We ran DFT-LDA on YSeF (P63mc) and found that its computed lowest direct band-gap energy E<sub>dir</sub> is 2.538 eV.
When Cl<sub>4</sub>GaSeTa (C2, no. 5) (-3% uniaxial strain along [100], other dimensions held) is calculated with M05-2X, the computed lowest direct band-gap energy E<sub>dir</sub> is 4.817 eV.